First-principles data

[RPBE] adsorbed N atom on the bare (110) surface of tungsten, at an adsorbate coverage of 0.88 per square nanometre: shortest interfacial N-W bond, adsorbate N to substrate W = 1.97 angstrom